First-principles data

amorphous In-Zn oxide (In:Zn = 1:3), O atom (bonded to 1 In and 3 Zn; 2.98 Å from the defect) at interstitial H (charge -1; as a hydroxyl; nearest metals Zn at 2.4 Å, Zn at 2.4 Å, Zn at 2.7 Å, Zn at 2.8 Å and Zn at 2.9 Å) by r²SCAN (remark: such values missed their lab check; a learned potential made the glass; it may ionize in a larger cell; metals trap two of the electrons, and in HSE06 such forms are almost never as stable as charge +1; includes a lasting rearrangement of the glass) -> quadrupole coupling C_Q of ¹⁷O -2.60 MHz, field-gradient asymmetry η 0.31
a-GaZnO (Ga:Zn = 2:1), O atom (bonded to 2 Ga and 1 Zn; 3.81 Å from the defect) at interstitial H (charge -1; as a hydroxyl; nearest metals Ga at 2.4 Å, Zn at 2.5 Å, Zn at 2.7 Å, Ga at 3.2 Å and Ga at 3.2 Å) by LAK on r2SCAN geometries (remark: such values missed their lab check; a learned potential made the glass; metals trap two of the electrons) -> quadrupole coupling C_Q of ¹⁷O 4.66 MHz
amorphous 1:4:1 indium-gallium-zinc oxide, O atom (bonded to 1 In and 2 Ga; 2.58 Å from the defect) at interstitial H (charge -1; as a hydroxyl; nearest metals In at 2.4 Å, Ga at 2.5 Å, Ga at 2.7 Å, In at 2.8 Å and In at 2.8 Å) by HSE06 on r2SCAN geometries (remark: such values missed their lab check; a learned potential made the glass; metals trap two of the electrons, and in HSE06 such forms are almost never as stable as charge +1; includes a lasting rearrangement of the glass) -> quadrupole coupling C_Q of ¹⁷O 5.64 MHz
a-InGaZnO$_{4}$ (low density, 5.53 g/cc), O atom (bonded to 1 In, 1 Ga and 1 Zn; 3.84 Å from the defect) at interstitial H (charge +1; as a hydroxyl; nearest metals Zn at 2.4 Å, Ga at 2.7 Å, Zn at 2.8 Å, Ga at 2.8 Å and Zn at 2.9 Å) by LAK on r2SCAN geometries (remark: such values missed their lab check; a learned potential made the glass) -> quadrupole coupling C_Q of ¹⁷O 5.31 MHz
a-InGaO (In:Ga = 1:5), O atom (bonded to 1 In and 2 Ga; 3.32 Å from the defect) at interstitial H (charge -1; as a hydroxyl; nearest metals Ga at 2.6 Å, Ga at 2.7 Å, Ga at 2.8 Å, Ga at 2.9 Å and Ga at 3.0 Å) by HSE06 on r2SCAN geometries (remark: such values missed their lab check; a learned potential made the glass; metals trap two of the electrons, and in HSE06 such forms are almost never as stable as charge +1; includes a lasting rearrangement of the glass) -> quadrupole coupling C_Q of ¹⁷O 3.69 MHz
a-InZnO (In:Zn = 2:1), O atom (bonded to 2 In and 2 Zn; 2.63 Å from the defect) at interstitial H (charge -1; as H on metal; nearest metals In at 2.0 Å, In at 2.1 Å, In at 2.8 Å, In at 3.0 Å and Zn at 3.0 Å) by r²SCAN (remark: such values missed their lab check; a learned potential made the glass; usually not the lowest form at this charge; includes a lasting rearrangement of the glass) -> quadrupole coupling C_Q of ¹⁷O 2.79 MHz, field-gradient asymmetry η 0.85
amorphous In-Ga oxide (In:Ga = 1:2), O atom (bonded to 2 In and 1 Ga at 1.82 to 2.19 Å), defect-free, quenched sample 6 by r2SCAN with semicore states (remark: such values missed their lab check; a learned potential made the glass) -> quadrupole coupling C_Q of ¹⁷O 5.49 MHz
Ga$_{2}$O$_{3}$ with an amorphous structure, O atom (bonded to 3 Ga; 2.74 Å from the defect) at an O vacancy with one H 2.4 Å away (charge -1; as H on metal; the missing O was bonded to 4 Ga; the metals nearest to the vacant site are Ga at 1.2 Å, Ga at 1.5 Å, Ga at 3.2 Å, Ga at 3.4 Å and Ga at 3.4 Å) by HSE06 on r2SCAN geometries (remark: such values missed their lab check; a learned potential made the glass; metals trap two of the electrons) -> quadrupole coupling C_Q of ¹⁷O 5.67 MHz
amorphous Ga-Zn oxide (Ga:Zn = 5:1), O atom (bonded to 2 Ga and 1 Zn at 1.83 to 2.02 Å), defect-free, quenched sample 7 by r2SCAN with semicore states (remark: such values missed their lab check; a learned potential made the glass) -> quadrupole coupling C_Q of ¹⁷O 5.31 MHz
amorphous In-Ga-Zn oxide (In:Ga:Zn = 2:3:1), O atom (bonded to 1 In and 2 Ga; 3.05 Å from the defect) at an O vacancy (charge +2; the missing O was bonded to 1 In and 2 Ga; nearest metals Ga at 2.0 Å, In at 2.0 Å, Ga at 3.0 Å, Ga at 3.1 Å and Ga at 3.5 Å) by HSE06 on r2SCAN geometries (remark: such values missed their lab check; a learned potential made the glass) -> quadrupole coupling C_Q of ¹⁷O 5.43 MHz
amorphous 1:1:2 indium-gallium-zinc oxide, O atom (bonded to 1 In, 1 Ga and 1 Zn; 3.01 Å from the defect) at an O vacancy with one H 3.1 Å away (charge -1; as H on metal; the missing O was bonded to 2 Ga and 1 Zn; the metals nearest to the vacant site are In at 1.8 Å, Zn at 2.1 Å, Ga at 2.7 Å, In at 3.0 Å and Ga at 3.1 Å) by HSE06 on r2SCAN geometries (remark: such values missed their lab check; a learned potential made the glass; it may ionize in a larger cell; metals trap two of the electrons, and in HSE06 such forms are almost never as stable as charge +1) -> quadrupole coupling C_Q of ¹⁷O 4.32 MHz
amorphous In-Zn oxide (In:Zn = 1:2), O atom (bonded to 4 Zn at 1.97 to 2.03 Å), defect-free, quenched sample 4 by LAK on r2SCAN geometries (remark: such values missed their lab check; a learned potential made the glass) -> quadrupole coupling C_Q of ¹⁷O -2.27 MHz
amorphous In-Ga oxide (In:Ga = 2:1), O atom (bonded to 1 In and 2 Ga; 2.58 Å from the defect) at interstitial H (charge -1; as H on metal; nearest metals Ga at 1.7 Å, In at 1.9 Å, In at 2.9 Å, In at 3.2 Å and Ga at 3.6 Å) by HSE06 on r2SCAN geometries (remark: such values missed their lab check; a learned potential made the glass; usually not the lowest form at this charge) -> quadrupole coupling C_Q of ¹⁷O 5.71 MHz
amorphous In-Ga-Zn oxide (In:Ga:Zn = 4:1:1), O atom (bonded to 4 In; 2.76 Å from the defect) at an O vacancy (charge 0; the missing O was bonded to 3 In; nearest metals In at 1.5 Å, In at 2.3 Å, In at 2.8 Å, In at 3.8 Å and In at 3.9 Å) by r²SCAN (remark: such values missed their lab check; a learned potential made the glass; includes a lasting rearrangement of the glass; the sign means little, as η is near 1) -> quadrupole coupling C_Q of ¹⁷O -2.15 MHz, field-gradient asymmetry η 0.91
amorphous 2:1:3 indium-gallium-zinc oxide, O atom (bonded to 1 In and 4 Zn; 2.88 Å from the defect) at interstitial H (charge +1; as a hydroxyl; nearest metals In at 2.5 Å, In at 2.6 Å, Ga at 2.6 Å, Zn at 2.7 Å and In at 2.7 Å) by r²SCAN (remark: such values missed their lab check; a learned potential made the glass) -> quadrupole coupling C_Q of ¹⁷O -1.49 MHz, field-gradient asymmetry η 0.74
a-GaZnO (Ga:Zn = 1:2), O atom (bonded to 2 Ga and 1 Zn; 3.29 Å from the defect) at an O vacancy (charge +2; the missing O was bonded to 1 Ga and 3 Zn; nearest metals Zn at 2.3 Å, Zn at 2.8 Å, Zn at 3.3 Å, Zn at 3.3 Å and Zn at 3.6 Å) by HSE06 on r2SCAN geometries (remark: such values missed their lab check; a learned potential made the glass; includes a lasting rearrangement of the glass) -> quadrupole coupling C_Q of ¹⁷O 4.39 MHz